Task: estimate the vdW-DF2 result for Ti5Pd3 (P4/mmm).
Answer: electronic DOS in a window of about ±0.2 eV centered on the Fermi energy 0.818 states/eV per atom